ωB97X-D3(BJ) predicts that gaseous MoO2(NEtMe)⁺ (singlet, cation of: (ethylmethylamido)dioxomolybdenum) has a shortest Mo-O distance (center to ligand) of 1.652 Å, a longest Mo-O distance (center to ligand) of 1.666 Å, a Mo-N distance of 1.862 Å, a smallest N-Mo-O angle of 106 degrees, a largest N-Mo-O angle of 107 degrees and a O-Mo-O angle of 110 degrees.
ωB97X-D3(BJ) predicts that gaseous MoOCl(OiPr)⁺ (doublet, cation of: chloro(isopropoxo)oxomolybdenum) has a shortest Mo-O distance (center to ligand) of 1.632 Å, a longest Mo-O distance (center to ligand) of 1.761 Å, a Mo-Cl distance of 2.192 Å, a smallest Cl-Mo-O angle of 113 degrees, a largest Cl-Mo-O angle of 117 degrees and a O-Mo-O angle of 112 degrees.
ωB97X-D3(BJ) gives gaseous Mo(O2CH) (name: (formato)molybdenum) a shortest Mo-O distance (center to ligand) of 2.053 Å, a longest Mo-O distance (center to ligand) of 2.649 Å and a O-Mo-O angle of 55 degrees.
rev-vdW-DF2 predicts that Mo4 O11 in P21/c (remark: has imaginary modes) has a shortest Mo-O distance of 1.759 Å and a shortest O-O distance of 2.670 Å.
PBE0-D3(BJ) gives gaseous Mo(OH)6 a shortest Mo-O distance (centre to ligand) of 1.862 Å, a longest Mo-O distance (centre to ligand) of 1.946 Å, an intrinsic atomic orbital charge on the central Mo of 2.00 e and a Bader charge on the central Mo of 2.95 e.
ωB97X-D3(BJ) gives gaseous MoO2Cl2(OMe2) (name: dichloro(dimethyl ether)dioxomolybdenum) a shortest Mo-O distance (center to ligand) of 1.657 Å, a longest Mo-O distance (center to ligand) of 2.454 Å, a Mo-Cl distance (center to ligand) of 2.277 Å, a Cl-Mo-Cl angle of 124 degrees, a smallest Cl-Mo-O angle of 78 degrees and a largest Cl-Mo-O angle of 114 degrees.
ωB97X-D3(BJ) predicts that gaseous Mo(O2CH)3⁻ (quintet, anion of: tris(formato)molybdenum) has a shortest Mo-O distance (center to ligand) of 2.105 Å, a longest Mo-O distance (center to ligand) of 3.054 Å, a smallest O-Mo-O angle of 47 degrees and a largest O-Mo-O angle of 164 degrees.
ωB97X-D3(BJ) predicts that gaseous MoO2MeCl⁺ (doublet, rearranged, cation of: chloro(methyl)dioxomolybdenum) has a shortest Mo-O distance of 1.629 Å, a Mo-C distance of 3.132 Å and a Mo-Cl distance of 2.187 Å.
ωB97X-D3(BJ) predicts that gaseous MoO2Cl(OtBu) (name: (tert-butoxo)chlorodioxomolybdenum) has a shortest Mo-O distance (center to ligand) of 1.670 Å, a longest Mo-O distance (center to ligand) of 1.833 Å, a Mo-Cl distance of 2.266 Å, a smallest Cl-Mo-O angle of 109 degrees, a largest Cl-Mo-O angle of 110 degrees and a smallest O-Mo-O angle of 108 degrees.
ωB97X-D3(BJ) predicts that gaseous MoO2(OiPr) (name: isopropoxodioxomolybdenum) has a shortest Mo-O distance (center to ligand) of 1.681 Å, a longest Mo-O distance (center to ligand) of 1.852 Å, a smallest O-Mo-O angle of 113 degrees and a largest O-Mo-O angle of 119 degrees.
ωB97X-D3(BJ) gives gaseous MoO2Cl2(NMe3)⁺ (doublet, in loosely held pieces, cation of: dichlorodioxo(trimethylamine)molybdenum) a shortest Mo-O distance of 1.662 Å, a shortest Mo-Cl distance of 2.219 Å and a Mo-N distance of 3.976 Å.
ωB97X-D3(BJ) predicts that gaseous MoO2(acac)2 (name: bis(acetylacetonato)dioxomolybdenum) has a shortest Mo-O distance (center to ligand) of 1.670 Å, a longest Mo-O distance (center to ligand) of 2.226 Å, a smallest O-Mo-O angle of 74 degrees and a largest O-Mo-O angle of 165 degrees.
PBE0-D3(BJ) predicts that gaseous MoO(OEt)4 has a shortest Mo-O distance (centre to ligand) of 1.665 Å, a longest Mo-O distance (centre to ligand) of 1.905 Å, an intrinsic atomic orbital charge on the central Mo of 1.86 e and a Bader charge on the central Mo of 2.80 e.
PBE0-D3(BJ) predicts that gaseous [Mo(OEt)5]2 (remark: a ground state's spin is unsure) has a shortest Mo-O distance (centre to ligand) of 1.872 Å, a longest Mo-O distance (centre to ligand) of 2.125 Å, an intrinsic atomic orbital charge on the central Mo of 1.75 e, a Bader charge on the central Mo of 2.66 e and a distance between the two central atoms of 3.317 Å.
ωB97X-D3(BJ) gives gaseous MoO(OMe)⁺ (triplet, cation of: methoxooxomolybdenum) a shortest Mo-O distance (center to ligand) of 1.630 Å, a longest Mo-O distance (center to ligand) of 1.815 Å and a O-Mo-O angle of 130 degrees.
ωB97X-D3(BJ) predicts that gaseous MoOCl(OEt) (name: chloro(ethoxo)oxomolybdenum) has a shortest Mo-O distance (center to ligand) of 1.655 Å, a longest Mo-O distance (center to ligand) of 1.868 Å, a Mo-Cl distance of 2.289 Å, a smallest Cl-Mo-O angle of 115 degrees, a largest Cl-Mo-O angle of 117 degrees and a O-Mo-O angle of 128 degrees.